At the DFT (LDA) level, YNiSb in F-43m shows an electron effective mass of 0.73 m0. At the PBEsol+D3 level, C3H5NTe2 in No. 2 (at 4 gigapascals) (remark: doubtful) shows an electron effective mass of 1.05 m0. At the HSE06+D3(BJ) level, GeCl2F3I in Cmce (at 0.5 GPa) (remark: doubtful) shows an electron effective mass of 0.92 m0. At the DFT (r2SCAN) level, PbHg4S2Se3 in No. 44 (remark: doubtful: the gap is so narrow that the bands may be inverted) shows an electron effective mass of 0.09 m0.